{"formula": "Sn2Cd2SbAs3(31-1) surface", "sg": "C2", "xc": "r2SCAN+rVV10", "surface energy [J/m2]": 0.64}